DFT results

## Mn2AlSi (P4/mmm)
r2SCAN results
N(E) within ~0.2 eV of E_F: 0.710 states/eV per atom
Fermi-surface average of v_F: 2.996 10⁵ m/s
spin polarization near the Fermi level: -81.84 %
maximum atom-resolved spin moment: 1.430 μB

## La2CrAl3 (No. 194)
MACE-MPA-0 (machine-learned potential) results
E_form: -0.28 eV/atom

## Hf2Ti4In3(1 0 0) surface (No. 12), 13.8 Å film
r2SCAN+D3(BJ) results
surface formation energy: 2.06 J/m2

## GdAu2Si2 (No. 129), neutral missing Si atom (VSi) (5-fold site), 30-atom cell
PBEsol results
N(E) within ~0.4 eV of E_F: 0.790 states/eV per atom
spin polarization near the Fermi level: -53.50 %
net μ_spin per cell: 41.94 μB
maximum atom-resolved spin moment: 6.988 μB

## Sc3NiAu2 (P-3m1), (10-10) surface, 8.0 Å film
mTASK results
work function: 2.74 eV

## Mg2YPd (Cmcm), Au substituting for Pd, 1 in 6
PBEsol results
energy of substitution: -0.01 eV

## Sn4Cd5PbSe2Te8 (No. 38)
HSE06 results
calculated band-gap energy: 0.00 eV

## PbTe2(1 0 0) surface (No. 58), 9.2 Å film
PBEsol results
calculated band-gap energy: 0.00 eV